Relaxed structures from a DFT study of the reaction O-AlMe(OiPr)* + H2O2 → O-Al(OMe)(OiPr)* + H2O (oxidant's insertion; following O-H* + AlMe2(OiPr) → O-AlMe(OiPr)* + CH4; the grafted Al is bonded to one O and one OH of the surface) on α-cristobalite SiO2(101) with 4.9 single silanols per nm²

They can include metastable forms, forms that only their symmetry keeps from distorting, and reference structures, such as a clean host or a free molecule. Many lattices were held, and may come from another functional. Learned potentials proposed many of the starting structures, and made any amorphous part.

A slab (1 Al, 4 C, 25 H, 66 O and 32 Si atoms), relaxed in r2SCAN+rVV10 with the first 40 atoms held:
128
Lattice="12.8567 0 0 -2.0524 12.6918 0 0 0 25" pbc="T T F"
H 7.08 2.814 6
H 3.353 5.987 6
H -0.375 9.16 6
H 8.755 12.333 6
H 1.73 0.184 6.474
H 10.859 3.357 6.474
H 7.132 6.53 6.474
H 3.405 9.703 6.474
O 5.86 1.102 7.332
O 2.133 4.275 7.332
O 11.262 7.448 7.332
O 7.535 10.621 7.332
Si 6.589 2.542 7.355
Si 2.862 5.715 7.355
Si -0.866 8.888 7.355
Si 8.264 12.061 7.355
Si 2.254 0.294 7.843
O 9.266 0.518 7.774
Si 11.383 3.467 7.843
O 5.539 3.691 7.774
Si 7.656 6.64 7.843
O 1.812 6.864 7.774
Si 3.929 9.813 7.843
O 10.942 10.037 7.774
O 0 2.816 7.898
O 9.129 5.989 7.898
O 5.402 9.162 7.898
O 1.675 12.335 7.898
Si 5.232 0.017 8.345
O 2.383 1.84 8.29
Si 1.505 3.19 8.345
O 11.512 5.013 8.29
Si 10.634 6.363 8.345
O 7.785 8.186 8.29
Si 6.907 9.536 8.345
O 4.058 11.358 8.29
O 7.806 2.577 8.414
O 4.078 5.75 8.414
O 0.351 8.923 8.414
O 9.48 12.096 8.414
Si 9.107 1.719 8.856
O 10.408 2.675 8.868
Si 5.379 4.895 8.856
O 6.682 5.85 8.864
Si 1.65 8.063 8.851
O 2.953 9.021 8.865
Si 10.782 11.236 8.857
O -0.776 12.197 8.864
O 5.217 0.674 9.819
O 1.518 3.834 9.822
O 10.645 7.002 9.826
O 6.94 10.194 9.816
O 1.458 7.458 10.335
O 8.922 1.147 10.364
O 5.195 4.35 10.366
O 10.604 10.651 10.352
O 0.032 2.202 11.248
O 5.451 8.524 11.19
Si 6.252 9.928 11.241
Si 4.516 0.468 11.257
Si 0.829 3.615 11.261
O 9.179 5.352 11.255
Si 9.966 6.771 11.266
O 1.671 11.753 11.259
O 3.556 1.708 11.613
O -0.186 4.837 11.567
O 8.946 7.984 11.586
O 5.217 11.133 11.568
Si 9.388 1.365 11.903
Si 5.64 4.578 11.909
Si 1.916 7.721 11.868
Si 11.068 10.878 11.893
O 3.389 7.117 12.143
O 10.854 0.775 12.191
O 7.105 3.96 12.184
O 2.044 9.295 12.165
O -0.328 10.272 12.185
O -1.687 12.453 12.231
O 5.73 0.474 12.346
O 9.458 2.926 12.29
O 5.773 6.147 12.292
Si 12.415 1.145 12.393
O 1.972 3.651 12.4
Si 8.657 4.324 12.404
O 11.118 6.803 12.4
Si 4.929 7.519 12.363
O 7.39 9.963 12.388
Si 1.227 10.674 12.409
Si 4.982 12.295 12.649
Si -0.405 5.945 12.732
Si 8.723 9.105 12.738
O 8.326 0.542 12.836
Si 3.302 2.81 12.792
O 4.569 3.824 12.848
O 0.86 6.95 12.823
O 9.986 10.108 12.826
O 5.165 8.294 13.788
O 1.595 11.272 13.834
O -0.169 1.805 13.855
O 8.913 5.007 13.862
O -0.752 5.21 14.145
O 4.552 11.498 14.077
H 0.75 1.768 14.169
O 2.966 2.132 14.209
H 9.83 4.975 14.176
H 6.057 8.204 14.157
O 8.362 8.384 14.154
H 4.878 10.582 14.169
H -0.309 4.375 14.338
H 8.754 7.521 14.33
H 3.658 1.561 14.665
H 7.053 1.98 14.818
Al 2.823 11.656 14.971
H 5.757 3.141 15.146
O 4.793 0.652 15.334
C 6.424 2.405 15.604
O 3.068 10.504 16.183
C 5.613 1.327 16.3
H 7.073 2.924 16.315
H 6.304 0.593 16.747
H 4.018 2.608 16.965
H 4.992 10.586 16.985
C 3.951 10.351 17.259
C 4.724 1.889 17.394
H 3.928 9.314 17.61
H 4.153 1.092 17.876
H 3.677 10.998 18.103
H 5.319 2.401 18.155
